C₁₆H₁₄O₄S (P-1)
functional: r2SCAN+rVV10 shifted to the HSE06 gap
direct-transition absorption onset at α = 1 × 10⁴ cm⁻¹: 3.97 eV
calculated onset energy in excess of the band gap Eg: 0.04 eV
direct-transition absorption onset at α = 10 × 10⁴ cm⁻¹: 4.32 eV
α_dir(589 nm): 0.00 per μm
limiting efficiency of a 0.5-micrometre-thick solar cell based on the direct absorption spectrum: 0.0 %

Ta₄Ga₂CN (P-3m1)
functional: r²SCAN
volume per atom: 14 Å³/atom

RbAuS (Cmcm)
functional: r2SCAN+rVV10 shifted to the HSE06 gap
long-wavelength index of refraction: 2.16
electronic dielectric constant: 4.67
real refractive index (589 nm): 2.27
optical anisotropy Δn in the long-wavelength limit: 0.378
birefringence (λ = 589 nm): 0.450
constringence: 14

MgFeRhPt (F-43m)
functional: r²SCAN
magnetic moment per atom: 1.1 μB per atom